First-principles data

PBEsol run on In2MgSc3(110) surface [P4/mmm], 5.0 Å thick film finished: γ_surf = 1.17 J m-2
HSE06 run on BaLaNO [Pca21], (100) surface, 3.7 Å film finished: γ_surf = 0.58 J m-2
MACE-MPA-0 (machine-learned potential) run on PSb2Y3(100) surface [I4/mmm], 8.4 Å thick film finished: γ_surf = 1.01 J m-2
PBEsol run on Heusler AlCo2Ti(110) surface [Fm-3m], 6.1 Å thick film finished: γ_surf = 2.42 J m-2
PBEsol run on Zr2NiZn3 [P63/mmc], (10-10) surface, 4.4 Å film finished: γ_surf = 1.72 J m-2
MS0 run on HfRhSi(001) surface [Pnma], 11.1 Å thick film (remark: doubtful: it includes the strain energy of another functional's geometry) finished: γ_surf = 2.65 J m-2
r2SCAN run on AgBaZn2(11-20) surface [R3m], 6.7 Å thick film finished: γ_surf = 0.63 J m-2
BEEF-vdW run on Pd4Cu [I4/mmm], (110) surface, 5.8 Å film (remark: doubtful: it includes the strain energy of another functional's geometry) finished: γ_surf = 1.46 J m-2
N12 run on Cd2S4SeZn3(100) surface [I-4m2], 5.9 Å thick film (remark: doubtful: it includes the strain energy of another functional's geometry) finished: γ_surf = 0.38 J m-2
MACE-MPA-0 (machine-learned potential) run on Ag2AlBa(10-10) surface [P63/mmc], 4.0 Å thick film finished: γ_surf = 0.75 J m-2
BLYP run on Bi2CuY(100) surface [P4/nmm], 4.5 Å thick film (remark: doubtful: it includes the strain energy of another functional's geometry) finished: γ_surf = 0.22 J m-2
HSE06 run on AgTi3(100) surface [P4/nmm], 7.2 Å thick film (remark: doubtful: it includes the strain energy of another functional's geometry) finished: γ_surf = 1.85 J m-2